Computed values

[r²SCAN] amorphous Co–Fe–Si–B (62 at.% Co, 19 at.% Fe, 5 at.% Si and 14 at.% B) (remark: a learned potential made the glass): mass density (ρ) = 8.04 g/cm^3
[r2SCAN+rVV10] amorphous HfLuZrOx (Hf:Lu:Zr = 69:24:7) (remark: a learned potential made the glass): mass density (ρ) = 9.01 g/cm^3
[r2SCAN+rVV10] amorphous silicon tellurium oxide (Si/(Si+Te) = 0.3) (remark: a learned potential made the glass): mass density (ρ) = 4.762 g/cm^3, E-modulus = 50.505 GPa, average coordination number of the cations = 4.085, bond length averaged over all bonds = 1.870 angstrom, formation energy per atom (E_form) = -1.625 eV/atom
[r²SCAN] amorphous Zr–Nb–B (68 at.% Zr, 22 at.% Nb and 10 at.% B) (remark: a learned potential made the glass): mass density (ρ) = 6.78 g/cm^3
[r2SCAN+rVV10] amorphous TaHfTiTeOx (Ta:Hf:Ti:Te = 54:25:6:15) (remark: a learned potential made the glass): mass density (ρ) = 7.346 g/cm^3, E-modulus = 89.802 GPa, average coordination number of the cations = 5.569, bond length averaged over all bonds = 2.001 angstrom, formation energy per atom (E_form) = -2.929 eV/atom
[r2SCAN+rVV10] amorphous TiLaTeOx (Ti:La:Te = 34:8:58) (remark: a learned potential made the glass): mass density (ρ) = 5.058 g/cm^3, E-modulus = 59.581 GPa, average coordination number of the cations = 4.727, bond length averaged over all bonds = 2.010 angstrom, formation energy per atom (E_form) = -2.052 eV/atom
[r2SCAN+rVV10] amorphous Ge–Te–Se (22 at.% Ge, 46 at.% Te and 32 at.% Se) (remark: a learned potential made the glass): mass density (ρ) = 4.96 g/cm^3
[r2SCAN+rVV10] amorphous Ge–Te–S (7 at.% Ge, 54 at.% Te and 39 at.% S) (remark: a learned potential made the glass): mass density (ρ) = 4.52 g/cm^3
[r2SCAN+rVV10] amorphous Si95Na5 oxide (remark: a learned potential made the glass): mass density (ρ) = 2.316 g/cm^3, E-modulus = 67.577 GPa, average coordination number of the cations = 4.059, bond length averaged over all bonds = 1.673 angstrom, formation energy per atom (E_form) = -2.953 eV/atom
[r2SCAN+rVV10] amorphous GeSiBiOx (Ge:Si:Bi = 72:15:13) (remark: a learned potential made the glass): mass density (ρ) = 4.043 g/cm^3, E-modulus = 44.035 GPa, average coordination number of the cations = 4.095, bond length averaged over all bonds = 1.789 angstrom, formation energy per atom (E_form) = -1.869 eV/atom
[r2SCAN+rVV10] amorphous Si-Al-O-N (cation ratio Si:Al = 61:39, N/(N+O) = 0.26) (remark: a learned potential made the glass): mass density (ρ) = 2.82 g/cm^3
[r2SCAN+rVV10] amorphous InSe (atomic ratio In:Se = 20:80) (remark: a learned potential made the glass): mass density (ρ) = 4.876 g/cm^3, E-modulus = 20.316 GPa, ⟨CN⟩ = 2.844, bond length averaged over all bonds = 2.579 angstrom, formation energy per atom (E_form) = -0.220 eV/atom
[r2SCAN+rVV10] amorphous Ga–Ge–Te–Se (17 at.% Ga, 14 at.% Ge, 12 at.% Te and 57 at.% Se) (remark: a learned potential made the glass): mass density (ρ) = 4.61 g/cm^3
[r2SCAN+rVV10] amorphous titanium silicon tellurium oxide (Ti/(Ti+Si+Te) = 0.18, Si/(Ti+Si+Te) = 0.09) (remark: a learned potential made the glass): mass density (ρ) = 4.992 g/cm^3, E-modulus = 47.216 GPa, average coordination number of the cations = 4.241, bond length averaged over all bonds = 1.916 angstrom, formation energy per atom (E_form) = -1.648 eV/atom
[r2SCAN+rVV10] amorphous AsTe (atomic ratio As:Te = 20:80) (remark: a learned potential made the glass): mass density (ρ) = 5.64 g/cm^3
[r2SCAN+rVV10] amorphous SiBaYOx (Si:Ba:Y = 53:38:9) (remark: a learned potential made the glass): mass density (ρ) = 4.064 g/cm^3, E-modulus = 57.812 GPa, average coordination number of the cations = 5.641, bond length averaged over all bonds = 2.312 angstrom, formation energy per atom (E_form) = -3.243 eV/atom
[r2SCAN+rVV10] amorphous Ge–As–Te (30 at.% Ge, 39 at.% As and 31 at.% Te) (remark: a learned potential made the glass): mass density (ρ) = 5.194 g/cm^3, E-modulus = 28.990 GPa, ⟨CN⟩ = 3.013, bond length averaged over all bonds = 2.563 angstrom, formation energy per atom (E_form) = 0.084 eV/atom
[r2SCAN+rVV10] amorphous Zr88Y12 oxide (remark: a learned potential made the glass): mass density (ρ) = 5.62 g/cm^3
[r2SCAN+rVV10] amorphous BaTeOx (Ba:Te = 45:55) (remark: a learned potential made the glass): mass density (ρ) = 5.26 g/cm^3
[r2SCAN+rVV10] amorphous Sn-In-Ga-O (cation ratio Sn:In:Ga = 57:32:11) (remark: a learned potential made the glass): mass density (ρ) = 6.553 g/cm^3, E-modulus = 120.138 GPa, average coordination number of the cations = 5.617, bond length averaged over all bonds = 2.078 angstrom, formation energy per atom (E_form) = -1.779 eV/atom
[r2SCAN+rVV10] amorphous Ge–Te–S (46 at.% Ge, 5 at.% Te and 49 at.% S) (remark: a learned potential made the glass): mass density (ρ) = 3.67 g/cm^3
[a learned potential] amorphous As–Sb–S (9 at.% As, 18 at.% Sb and 73 at.% S): mass density (ρ) = 3.217 g/cm^3, number density (ρN) = 37.208 atoms/nm³
[r²SCAN] amorphous Mo–W–B–N (44 at.% Mo, 6 at.% W, 40 at.% B and 10 at.% N) (remark: a learned potential made the glass): mass density (ρ) = 8.86 g/cm^3
[a learned potential] amorphous Si-Y-Ti-Sc-O-N (cation ratio Si:Y:Ti:Sc = 42:41:9:8, N/(N+O) = 0.23): mass density (ρ) = 3.969 g/cm^3, number density (ρN) = 76.307 atoms/nm³, average coordination number of the cations = 5.332
[r²SCAN] amorphous NbGe (atomic ratio Nb:Ge = 70:30) (remark: a learned potential made the glass): mass density (ρ) = 8.22 g/cm^3
[r²SCAN] amorphous W–Ir–Fe (58 at.% W, 37 at.% Ir and 5 at.% Fe) (remark: a learned potential made the glass; some cells are partly ordered): mass density (ρ) = 19.3 g/cm^3
[r2SCAN+rVV10] amorphous lanthanum aluminum oxide (Al/(La+Al) = 0.46) (remark: a learned potential made the glass): mass density (ρ) = 5.09 g/cm^3
[r2SCAN+rVV10] amorphous AlHfYOx (Al:Hf:Y = 54:37:9) (remark: a learned potential made the glass): mass density (ρ) = 6.035 g/cm^3, E-modulus = 146.609 GPa, average coordination number of the cations = 5.395, bond length averaged over all bonds = 1.991 angstrom, formation energy per atom (E_form) = -3.474 eV/atom
[r2SCAN+rVV10] amorphous Ge–Sb–Se (45 at.% Ge, 18 at.% Sb and 37 at.% Se) (remark: a learned potential made the glass): mass density (ρ) = 5.13 g/cm^3
[r2SCAN+rVV10] amorphous AlZrOx (Al:Zr = 53:47) (remark: a learned potential made the glass): mass density (ρ) = 4.56 g/cm^3
[r²SCAN] amorphous Ni–Si–B (54 at.% Ni, 34 at.% Si and 12 at.% B) (remark: a learned potential made the glass): mass density (ρ) = 6.551 g/cm^3, ⟨CN⟩ = 10.857, bond length averaged over all bonds = 2.424 angstrom, formation energy per atom (E_form) = -0.285 eV/atom
[r2SCAN+rVV10] amorphous Ga35Sn33Zn32 oxide (remark: a learned potential made the glass): mass density (ρ) = 5.90 g/cm^3